SevenNet-l3i5 (machine-learned potential) predicts that Ca5MgTe6 [C2/m] has a volume of 31.8 Å³/atom. HSE06 predicts that the Nb$_2$VMo(110) surface [Fm$\bar{3}$m, no. 225] (film 11.2 angstroms in thickness) has a computed band gap of 0.00 eV. PBEsol gives CoNiAu$_2$Sn$_8$ [I4/mmm, no. 139] (remark: doubtful) an energy of mixing from NiAuSn4 and CoAuSn4 in the P4/mmm structure of -1.275 meV/atom. HSE06 gives Ta substituting for W in WMoS2Se2 [Pmn21] (1 in 4) (remark: doubtful: it includes the strain energy of another functional's geometry) a substitution energy of -0.68 eV. AM05 predicts that iridium incorporated on the cobalt sublattice ($\mathrm{Ir_{Co}}$) in Sc$_3$CoAl$_5$ [Amm2, no. 38] (1/4 substitution) has a density of states within about 0.4 eV of the Fermi level of 0.540 states/eV per atom. PET-MAD-S 1.6 (machine-learned potential) predicts that ordered Cd$_{0.75}$Hg$_{0.25}$Sn$_{0.5}$Si$_{0.5}$P$_2$ [C2, no. 5] has a shear modulus (Hill average) of 31.05 GPa, a Young's modulus (Hill average) of 80.65 GPa, a highest zone-centre vibration of the computed cell of 506.3 cm⁻¹, an energy of mixing from Hg2SnSiP4 and Cd2SnSiP4 in the Ama2 structure of -1.176 meV/atom, a Poisson's ratio (Hill average) of 0.298 and a longitudinal speed of sound in a polycrystal of 4.751 km/s. r2SCAN predicts that a neutral vacant zinc site ($\mathrm{Va_{Zn}}$) (site 2 of 5) in MgZn$_5$O$_6$ [Pm, no. 6] (24 atoms per supercell) has a mean outward shift of the defect site's first shell of neighbours of 0.171 Å and a largest shift of a host atom of 0.188 Å. HSE06 predicts that tin incorporated on the zinc sublattice ($\mathrm{Sn_{Zn}}$) in Mg$_6$IrZn [I4/mmm, no. 139] (1/9 substitution) has a density of states within about 0.4 eV of the Fermi level of 0.264 states/eV per atom. PBEsol gives Hg substituting for Al (site 4 of 6) in Ru2NiAgAl6 [C2] (1 in 18) a density of states within about 0.4 eV of the Fermi level of 0.253 states/eV per atom. PBEsol gives ordered Ga$_{0.5}$Al$_{0.5}$As$_{0.75}$Sb$_{0.25}$ [Cm, no. 8] a computed band gap of 0.00 eV. r²SCAN+rVV10 gives Co substituting for Fe in Zr2Nb3Fe [R-3m] (1 in 4) a density of states within about 0.4 eV of the Fermi level of 0.853 states/eV per atom. HSE06 predicts that a neutral Se vacancy in a sheet of In2SeS (32-atom cell, from the pure elements) (remark: doubtful: it includes the strain energy of another functional's geometry) has a defect formation energy of 2.53 eV.